low-density amorphous InGaZnO₄ (5.24 g/cm³), Ga atom (bonded to 4 O; 3.78 Å from the defect) at an O vacancy with one H 3.7 Å away (charge -1; as H on metal; the missing O was bonded to 1 In and 2 Zn; the metals nearest to the vacant site are In at 1.7 Å, Zn at 1.8 Å, Zn at 1.9 Å, Zn at 2.5 Å and Zn at 3.2 Å) by r²SCAN (remark: not checked against measurements; a learned potential made the glass; metals trap two of the electrons, and in HSE06 such forms are almost never as stable as charge +1; without the cell's charged background, about 0.2 eV higher per unit of positive charge; with the core hole its sign may differ) => initial-state Ga 1s binding-energy shift (relative to its element's mean in the defect-free film) -0.25 eV, initial-state Ga 1s binding-energy shift (relative to the same atom without the defect) -0.04 eV
amorphous Ga-Zn mixed oxide with a molar Ga-to-Zn ratio of 1:1, Ga atom (bonded to 4 O; 3.65 Å from the defect) at an O vacancy holding two H (charge 0; as two H on metals; the missing O was bonded to 2 Ga and 1 Zn; nearest metals Ga at 1.7 Å, Ga at 2.9 Å, Ga at 3.1 Å, Zn at 3.6 Å and Ga at 3.7 Å) by r²SCAN (remark: not checked against measurements; a learned potential made the glass; includes a lasting rearrangement of the glass; with the core hole its sign may differ) => initial-state Ga 1s binding-energy shift (relative to its element's mean in the defect-free film) -0.17 eV, initial-state Ga 1s binding-energy shift (relative to the same atom without the defect) 0.02 eV
amorphous Ga-Zn mixed oxide with a molar Ga-to-Zn ratio of 2:1, Ga atom (bonded to 4 O; 3.32 Å from the defect) at an O vacancy holding two H (charge 0; as two H on metals; the missing O was bonded to 2 Ga and 1 Zn; nearest metals Ga at 2.0 Å, Zn at 2.0 Å, Ga at 2.3 Å, Ga at 3.2 Å and Ga at 3.2 Å) by r²SCAN (remark: not checked against measurements; a learned potential made the glass; with the core hole its sign may differ) => initial-state Ga 1s binding-energy shift (relative to its element's mean in the defect-free film) -0.08 eV, initial-state Ga 1s binding-energy shift (relative to the same atom without the defect) -0.02 eV
amorphous In-Ga mixed oxide with a molar In-to-Ga ratio of 1:2, Ga atom (bonded to 5 O; 2.31 Å from the defect) at interstitial H (charge +1; as a hydroxyl; nearest metals Ga at 2.3 Å, In at 2.4 Å, In at 2.6 Å, Ga at 2.7 Å and In at 2.9 Å) by r²SCAN (remark: not checked against measurements; a learned potential made the glass; without the cell's charged background, about 0.2 eV higher per unit of positive charge; with the core hole its sign may differ) => initial-state Ga 1s binding-energy shift (relative to its element's mean in the defect-free film) -0.08 eV, initial-state Ga 1s binding-energy shift (relative to the same atom without the defect) 0.13 eV